Calculated properties

At the DD-PBE0 on HSE06 geometries level, a defect pair of fluorine substituting for oxygen and fluorine substituting for oxygen in ordered Hf0.5Zr0.5O2 (Pc, no. 7) (polar orthorhombic phase, Hf and Zr in alternate (001) planes, charge -1, spin 1/2, on the O site with 1 Hf and 2 Zr at a mean 2.11 Å and the O site with 1 Hf and 2 Zr at a mean 2.11 Å, about C1 symmetry, nucleus: O with 2 Hf at 2.12 to 2.23 Å and 2 Zr at 2.12 to 2.26 Å, 3.85 Å from the atom with the most spin) (remark: this charge is never the stable one) shows a ¹⁷O Fermi contact term of -9.70 MHz, a ¹⁷O dipolar hyperfine coupling T (A∥ = a_iso + 2T) of -3.93 MHz, a ¹⁷O NQCC of -1.54 MHz and a net unpaired spin inside the atomic Voronoi polyhedron of 0.059 electrons.
According to DFT-HSE06, N on O's site next to N on O's site in ZrSiO4 (I41/amd) (in its lowest form at each charge) (remark: the pair may not be bound; its two charges lie on unlike sites or axes; not checked against measurements) has a (0/2-) defect level above the top of the valence band of 3.39 eV, a pressure coefficient of the (0/-2) transition level relative to the valence band maximum of 18 meV/GPa and a pressure coefficient of EC − ε(0/-2) of 9 meV/GPa.
At the optB88-vdW//rev-vdW-DF2 level, the splitting of surface-bound AlI3 into surface-bound AlI2 and I on the Al/Ir-terminated (110) face of IrAl already carrying 2.9 PF3 adsorbates per square nanometer (periodic surface cell of 1.02 square nanometres) (remark: the same calculation in rev-vdW-DF2 missed its lab check on clean surfaces' barriers; an adsorbed state may be short-lived; the saddle has no imaginary mode on a rigid slab; the layer rearranges into a higher form than its reference, and a lower one may exist) shows an activation energy from the adsorbed reactant of 0.08 eV.
At the rev-vdW-DF2 level, SiFN(CH3)2* → SiN(CH3)2* + F* on the Si-terminated Mo5Si3(110) surface (remark: this method missed its lab check) shows an activation energy from the adsorbed reactant of 0.70 eV.
According to DFT-HSE06, Re on Mg's site in Mg3CdTe4 (P-43m) (an ordered alloy) (remark: spin-orbit coupling matters here, and is left out; less sure for a partly filled d or f shell; the host's gap may be too narrow) has a (2+/+) defect level above the top of the valence band of 0.41 eV, a (2+/+) defect level below the bottom of the conduction band of 2.34 eV, a (+/0) defect level above the top of the valence band of 1.03 eV and a donor ionization energy (+/0) of 1.73 eV.
At the r²SCAN+rVV10 level, the band of the umbrella of CH3 bonded to N (6 modes per cell) at the reacting site before the step O-Mo(NMe2)3* → O-MoH(NMe2)2* + MeN=CH2 (earlier: Mo(NMe2)4 binds at O-H and loses NMe2 as HNMe2) on α-cristobalite SiO2(101) slab bearing 4.9 single silanols (≡Si-OH) per square nanometer of surface (slab model with a cell area of 1.6 nm²) (remark: such values missed their lab check in r2SCAN+rVV10) shows an intensity-weighted band center in the harmonic approximation of 1425 1/cm and a harmonic frequency of the deuterated isotopologue (D replacing H) of 1078 1/cm.
According to r²SCAN+rVV10, polar orthorhombic (Pca21) ZrO2 with Ti on 12.5% of the cation sites ((111) film at 0% biaxial strain, one quasi-random Zr28Ti4O64 cell, uniform polarization reversal with the polar and spacer layers swapping roles) has an average anion displacement during polarization switching, measured against the cations of 0.530 Å and a path-averaged effective charge of an anion of -1.96 e.
At the HSE06 ΔSCF on r²SCAN+rVV10 geometries level, an Al atom (bonded to 3 O, and to O of the surface) of intact adsorbed Al(OMe)3 on hydroxylated α-Al2O3(0001) (15.3 bridging OH/nm²) (surface coverage 0.73 nm⁻²) (remark: not checked against measurements) shows a core-level Al 2p3/2 binding-energy shift (relative to Al bonded to 3 O in gaseous Al(OMe)3) of -1.99 eV.
According to LAK ΔSCF on r²SCAN geometries, a Ti atom (bonded to 1 C at 2.15 Å, 2 O at 2.22 to 2.28 Å and 2 Al at 2.93 to 3.14 Å; bonded to the added O; in the electrode's outer plane) at interstitial O (1.2 Å outside the electrode's outer plane) in a stack of Ti3AlC(001)/a-HfO2/Ti3AlC(001) stack (remark: atoms' shifts narrowly missed their lab check; one small model of the interface; includes a wider rearrangement of the stack; the stack's own moments are left out) has a Ti 2p3/2 core-electron binding energy (CEBE) from the Fermi level, with one-line calibration to experiment of 454.51 eV and a Ti 2p CLS vs. the average BE in the defect-free electrode interior of 0.34 eV.
According to HSE06 on r²SCAN geometries, ZnSe (F-43m) with Cl replacing 3.12% of the Se atoms (6.9×10²⁰ cm⁻³) (periodic dopants in the neutral charge state, lattice vectors of the r2SCAN-relaxed undoped host, spin-orbit effects omitted) (remark: not checked against measurements) has a valence-band shift ΔEv relative to the undoped crystal, aligned at the host cores of -0.078 eV, a retained spectral weight at the valence band maximum (VBM) of 97 %, a Cl contribution to the valence band maximum of 0.6 %, a change in CBM energy due to doping, with the host atom cores as reference of -0.159 eV, a band-unfolding weight of the CBM state of 98 % and a chlorine character of the conduction band edge of 1.5 %.
According to LAK with a full core hole on r²SCAN geometries, an O atom (neighbours Ga at 1.85 Å (which has 4 O), Ga at 1.92 Å (4 O), Ga at 1.97 Å (4 O); 1.42 Å from the defect) at an O vacancy (charge +2; the missing O was bonded to 3 Ga; nearest metals Ga at 2.0 Å, Ga at 2.2 Å, Ga at 2.2 Å, Ga at 3.1 Å and Ga at 3.6 Å) in amorphous Ga-Zn oxide (Ga:Zn = 5:1) (1 eV broadening, energy scale calibrated to ZnO's measured peak) (remark: such values missed their lab check; a learned potential made the glass) has a X-ray absorption onset E_onset at the O K edge (0.25 Mb criterion) of 532.81 eV, a centre of gravity of the oxygen K-edge X-ray absorption spectrum over 528–548 eV of 538.77 eV, a X-ray absorption peak energy Ep (O K edge, 1st of 3 peaks) of 534.4 eV, a hν at the 2nd of 3 O K-edge absorption maxima of 539.2 eV and an E_peak (O K-edge absorption, peak 3 of 3) of 541.2 eV.
According to DFT-PBEsol, B-doped Σ9 (221)[1-10] symmetric tilt grain boundary in bcc W (areal solute density 1/0.90 nm⁻²) (remark: only its sign in r2SCAN was checked against measurements) has a Rice-Wang change in work of separation per solute atom, solute at its most stable site on either fracture surface (negative if embrittling) of 0.82 eV.
At the DFT-r2SCAN level, interstitial Co in amorphous Sc2O3 (charge state +1, ground-state site in each structural model, averaged over models) (remark: a learned potential made the glass) shows an electrons lost by Co according to Bader charge analysis of 0.74 e and a total magnetic moment of 2 μ_B.
At the r²SCAN+rVV10 level, Pd_1 on monolayer MoTe2 (remark: this method missed its lab check on barriers) shows an activation energy for adatom hopping along the easiest direction of 0.509 eV.
According to PBE0-D3(BJ) on r²SCAN+rVV10 geometries, the reaction Sn-O + H2O → Sn-OH + H-O of one molecule with one Sn-O bond in ZnSnO3 (amorphous) (at one 2.02 Å bond chosen for a low-lying TS, where the attacked Sn has 5 O neighbors and the leaving O has 1 Zn and 2 Sn, at 117° and 141° to the bond) (remark: the same calculation in r2SCAN+rVV10 missed its lab check on reaction energies; a learned potential made the glass; other bonds change too; the search is unsure in glasses with a metal; the energy may include a settling of the glass) has a reaction energy relative to the gas-phase molecule and the pristine glass (negative = exothermic) of -0.04 eV.
According to DD-PBE0 on HSE06 geometries, gold substituting for gallium in gallium phosphide (GaP) (charge +1, spin 3/2, about Td symmetry, nucleus: Au with 4 P at 2.42 Å, part of the defect and with the most spin) (remark: the ground state is unsure) has a net unpaired spin inside the atomic Voronoi polyhedron of 0.468 electrons.